[MN15-L] BiInS2 (R3m) (remark: doubtful): electron effective mass = 0.40 m_e
[DFT-r2SCAN] Au3TeSe3Br (R3m): electron effective mass = 0.47 m_e
[DFT (LDA)] GaRbGeBr2Cl4 (C2): electron effective mass = 0.79 m_e
[LMBJ] VLi2NaO4 (I-42m): electron effective mass = 5.28 m_e
[DFT (LDA)] Na2SnMg2Te4 (C2/m): electron effective mass = 0.68 m_e
[DFT-r2SCAN] Mg4Sb5As3 (P1): electron effective mass = 0.46 m_e
[DFT-r2SCAN] Y2Se2S (P-1) (remark: doubtful): electron effective mass = 0.43 m_e
[DFT (LDA)] AlGa4As3N2 (C2): electron effective mass = 0.07 m_e
[DFT-PBEsol] SnTlYI6 (P312) (remark: doubtful): electron effective mass = 1.57 m_e
[rMGGAC] LaBiFeAlO6 (R3) (remark: not the ground state; doubtful): electron effective mass = 1.57 m_e
[HLE16] Cu2GeSSe2 (Cmc2_1): electron effective mass = 0.18 m_e
[SCAN] CdMgGe2P4 (I-4) (remark: doubtful): electron effective mass = 0.20 m_e
[DFT-r2SCAN] MgRb4P2 (R-3m): electron effective mass = 0.25 m_e
[DFT-PBEsol] Na2CsSbSeS3 (Cm) (remark: doubtful): electron effective mass = 0.90 m_e
[DFT-PBEsol] Sr2CN2F2 (P-3m1): electron effective mass = 0.61 m_e
[DFT-HSE06] ZnSr2I6 (C2/m): electron effective mass = 0.52 m_e
[DFT-r2SCAN] MgCa2Se3 (P-3m1): electron effective mass = 0.43 m_e
[SOGGA] LaAcK2O4 (P2/m): electron effective mass = 0.47 m_e
[DFT (LDA)] ZrSn2O6 (P-31m): electron effective mass = 0.39 m_e
[DFT-r2SCAN] ScIn2AlN4 (P2/m): electron effective mass = 0.18 m_e
[DFT-r2SCAN] HgBaKSb (F-43m): electron effective mass = 0.22 m_e
[DFT-PBEsol] Al2Ge2O7 (C2/m): electron effective mass = 0.34 m_e
[r2SCAN+rVV10] PtMnBr6 (R-3): electron effective mass = 1.40 m_e
[WC] Pd2Y2O5 (P4_2/m): electron effective mass = 1.31 m_e
[DFT-HSE06] Hg2Zn2SSe2Te (Pmm2): electron effective mass = 0.08 m_e
[TASK] Sc2MgGeN4 (I-42m): electron effective mass = 0.63 m_e
[rVV10] Sc4SSe3Te2 (R3m): electron effective mass = 0.70 m_e
[DFT-HSE06] Pb3MgO4 (P-43m): electron effective mass = 0.72 m_e
[mTASK] BaPdO3 (R-3): electron effective mass = 2.45 m_e
[HLE16] NaCsTeBr4Cl2 (C2) (remark: doubtful): electron effective mass = 4.34 m_e
[DFT-r2SCAN] ZnCaO2 (Pnma): electron effective mass = 0.36 m_e
[r2SCAN+D3(BJ)-ATM] CaSrO4 (C2): electron effective mass = 1.15 m_e